First-principles data

formula; case; theory; remark; shortest H-Pt distance (adsorbate H, surface Pt) [angstrom]
hydrogen adatom on Si-terminated PtSi(011) (lattice axes b < a < c) bearing 6.3 preadsorbed I atoms per square nanometre; A = 1.58 nm²; rev-vdW-DF2; the surface itself rearranges; 1.61